First-principles data

Within r2SCAN, interstitial O in Lu2O3 [Ia-3] is found to have an E_bind (single O interstitial) of -1.05 eV, a partial atomic volume of a single added O atom of 7.5 Å³ and a change in total magnetization of the cell upon insertion of one O atom of 0.00 μ_B.
Oᵢ in monoclinic Co-Ga compound Co₇Ga₃ [C2/m] was studied in r2SCAN (remark: with a doubt in its output), where its E_bind (single O interstitial) equals -0.15 eV.